Calculated properties

Crystal; Symmetry; Method; Result; measured
Mo2TeSe3; P-6m2; r2SCAN+rVV10; "Mo–Se nearest-neighbor distance 2.54 angstrom; Mo–Te nearest-neighbor distance 2.69 angstrom"; -
Sc4GeCAs; No. 107; r2SCAN; volume per atom 18.8 Å³ per atom; -
C7H8MnO7; No. 154; r2SCAN+rVV10; "density-of-states mass of conduction electrons 17 m_e; Nc at 300 K 1.7e+21 cm⁻³; E(next same-spin CB) − E(lowest CB) 0.00 eV; hole mass 15 m_e; density-of-states mass md* for holes 9.6 m_e; effective density of states at the valence band edge at 300 K 7.5e+20 cm⁻³"; -
CaLaMo2O8; I-4; r2SCAN+U; "Vzz(Ca) -1.64 ×10²¹ V/m²; ηQ(Ca) 0.00; Ca quadrupolar coupling magnitude 1.61 MHz; highest-frequency Ca NQR line 0.346 MHz; Vzz(La) 3.78 ×10²¹ V/m²; ηQ(La) 0.00"; -
AgCu3; No. 123; r2SCAN; "shortest Cu–Cu distance 2.48 angstrom; shortest Ag–Ag distance 2.72 angstrom"; -
Ga2Mg2La; No. 139; r2SCAN; Fermi-level density of states 0.33 per eV per atom; -
Au2CoLa5N; No. 36; r2SCAN; Fermi-level density of states 0.66 per eV per atom; -
Cu7Sc2; No. 166; r2SCAN; "Re(ε) at 633 nm -6.5; imaginary part of the dielectric function at 633 nm 11"; -
CoZrSc; No. 8; r2SCAN; "μ0M 0.001 T; spin polarization at the Fermi level -5 %"; -
C7H6K3N3O4PbS3; No. 11; r2SCAN+SOC; "valence-band spin splitting 0.00 meV; spin-splitting parameter α of the valence band 0.00 eV Å; conduction band spin-splitting energy 0.00 meV; conduction-band spin-splitting constant α 0.00 eV Å"; -
CuCsTe3; No. 15; r2SCAN+rVV10; computed SOC-corrected minimum direct gap 0.40 eV; -
Mo2Si4O23P4; No. 2; r2SCAN+U; "density-of-states mass of conduction electrons 16 m_e; Nc at 300 K 1.6e+21 cm⁻³; E(next same-spin CB) − E(lowest CB) 0.05 eV; hole mass 6.9 m_e; density-of-states mass md* for holes 13 m_e; effective density of states at the valence band edge at 300 K 1.1e+21 cm⁻³"; -
NpInTl2O6; No. 225; r2SCAN; "Np–O nearest-neighbor distance 2.03 angstrom; In–O nearest-neighbor distance 2.19 angstrom; Tl–O nearest-neighbor distance 2.98 angstrom"; -
Ga2ZnCa2; No. 12; r2SCAN; "stiffness matrix element C11 78.9 GPa; stiffness matrix element C12 35.9 GPa; stiffness matrix element C13 28.3 GPa; stiffness matrix element C22 84.7 GPa; stiffness matrix element C23 30.4 GPa; stiffness matrix element C33 86.1 GPa"; -
InAg3Sc4; No. 166; r2SCAN; "Sc 3d electron count per atom (filled states) 1.8; EF-referenced center of mass of the occupied Sc 3d partial DOS -1.72 eV; Ag 4d electron count per atom (filled states) 9.7; EF-referenced center of mass of the occupied Ag 4d partial DOS -5.30 eV; In 5s electron count per atom (filled states) 1.3; EF-referenced center of mass of the occupied In 5s partial DOS -6.02 eV"; -
LuZn3; Pnma; r2SCAN; "Re(ε) at 633 nm -5.5; imaginary part of the dielectric function at 633 nm 21"; -
CaZnGeO4; Cmcm; r2SCAN; "c-axis electron effective mass 0.28 m_e; me* along b 0.38 m_e; me* along a 0.45 m_e"; -
PtRh14Mn; No. 123; r2SCAN; modulus of the Mn atomic spin moment with SO coupling 3.82 μ_B; -
AlRhFeZr; No. 216; r2SCAN; "Fe–Al nearest-neighbor distance 2.68 angstrom; Zr–Rh nearest-neighbor distance 2.68 angstrom"; -
Sc3Zr3NiTe2; P-62m; r2SCAN; bulk modulus 91 GPa; -
NiMo3Ti4; No. 47; r2SCAN; "Vzz(Ni) 2.93 ×10²¹ V/m²; ηQ(Ni) 0.86; Ni quadrupolar coupling magnitude 11.5 MHz; highest-frequency Ni NQR line 6.40 MHz"; -
PdY2Si3; No. 44; r2SCAN; Fermi-level density of states 0.48 per eV per atom; -
CuPt5Ni6; No. 71; r2SCAN; heat of formation -0.10 eV per atom; -
PtCaTl2O6; No. 14; r2SCAN; heat of formation -1.28 eV per atom; -
Li2Fr3F5; No. 42; r2SCAN+SOC; "valence-band spin splitting 0.00 meV; conduction band spin-splitting energy 0.00 meV"; -
rock salt TiN; No. 225; r2SCAN; "unscreened Drude plasma frequency ħω_p 7.85 eV; ħω of the lowest plasmon 2.74 eV; width of the transparency window above the plasmon 0.00 eV; plasmonic FOM (−Re ε/Im ε) at 633 nm 3.9; solar absorptance of an opaque sample 23 %; luminous transmittance T_lum for a 10 nm thin film 72 %"; plasma energy 7 eV
InAg5Te6; No. 12; r2SCAN+rVV10; "Ag 4d electron count per atom (filled states) 9.8; EF-referenced center of mass of the occupied Ag 4d partial DOS -4.45 eV; In 5s electron count per atom (filled states) 1.2; EF-referenced center of mass of the occupied In 5s partial DOS -5.70 eV; In 5p electron count per atom (filled states) 1.8; Te 5s electron count per atom (filled states) 1.8"; -
SnCuF5; No. 15; r2SCAN; computed SOC-corrected minimum direct gap 0.12 eV; -
Mo2AcRbO7; No. 123; r2SCAN+U; effective mass of electrons 2.50 m_e; -
PtCaGe3; No. 107; r2SCAN; "imaginary part of the dielectric constant due to interband transitions at 0.5 eV 50; imaginary part of the dielectric constant due to interband transitions at 0.75 eV 41; imaginary part of the dielectric constant due to interband transitions at 1 eV 36; imaginary part of the dielectric constant due to interband transitions at 1.25 eV 31; imaginary part of the dielectric constant due to interband transitions at 1.5 eV 20; imaginary part of the dielectric constant due to interband transitions at 2 eV 15"; -
ordered ZrGa0.75Al0.25; No. 25; r2SCAN; "shear modulus 73.0 GPa; Young's modulus 182 GPa; negative ratio of transverse to axial strain 0.25; D_calc 6.42 g/cm3; bulk modulus 119 GPa; universal anisotropy index A^U 1.1"; -
SnCs2O2; No. 19; r2SCAN+rVV10; "energy above the convex hull 0.0 meV/atom; cohesion energy 3.72 eV per atom; D_calc 5.17 g/cm3; formation energy with SOC -1.578 eV per atom"; -